First-principles data

Compound, Space group, Functional, Result
C4H10O6Zn, C2/c, r²SCAN+rVV10, electron density of states mass 1.5 m_e; effective density of conduction states at 300 K 4.5e+19 per cm³; distance to the next conduction band 0.09 eV; hole mass 9.6 m_e; hole density of states mass 11 m_e; effective density of valence states at 300 K 8.9e+20 per cm³
Li2Ag3PuO6, C2/m, DFT (r2SCAN), electron density of states mass 1.5 m_e; effective density of conduction states at 300 K 4.4e+19 per cm³; distance to the next conduction band of its spin 0.11 eV; distance to the conduction bottom of the other spin 0.23 eV; hole mass 1.9 m_e; hole density of states mass 5.0 m_e
C18H24CuN2O12, P-1, r²SCAN+rVV10, electron density of states mass 7.5 m_e; effective density of conduction states at 300 K 5.2e+20 per cm³; distance to the next conduction band of its spin 0.42 eV; distance to the conduction bottom of the other spin 0.01 eV; hole density of states mass 14 m_e; effective density of valence states at 300 K 1.4e+21 per cm³
PuLaLi2O2Se2, P4mm, DFT (r2SCAN), electron density of states mass 5.7 m_e; effective density of conduction states at 300 K 3.4e+20 per cm³; distance to the next conduction band of its spin 0.25 eV; distance to the conduction bottom of the other spin 1.08 eV; hole mass 14 m_e; hole density of states mass 9.9 m_e
ThK2I4Br2, C2/m, r²SCAN+rVV10, electron density of states mass 8.6 m_e; effective density of conduction states at 300 K 6.3e+20 per cm³; distance to the next conduction band 0.00 eV; hole mass 1.4 m_e; hole density of states mass 2.5 m_e; effective density of valence states at 300 K 9.7e+19 per cm³
C20H10Cl2N2O2, P-1, r²SCAN+rVV10, electron density of states mass 2.9 m_e; effective density of conduction states at 300 K 1.2e+20 per cm³; distance to the next conduction band 1.12 eV; hole mass 13 m_e; hole density of states mass 12 m_e; effective density of valence states at 300 K 1e+21 per cm³
KMnS2O8, C2/m, r²SCAN+U, electron density of states mass 21 m_e; effective density of conduction states at 300 K 2.5e+21 per cm³; distance to the next conduction band of its spin 2.31 eV; hole mass 6.8 m_e; hole density of states mass 8.0 m_e; effective density of valence states at 300 K 5.6e+20 per cm³
WCrMg2O6, P1, r²SCAN+U, electron density of states mass 4.9 m_e; effective density of conduction states at 300 K 2.8e+20 per cm³; distance to the next conduction band of its spin 0.17 eV; hole mass 3.4 m_e; hole density of states mass 5.1 m_e; effective density of valence states at 300 K 2.9e+20 per cm³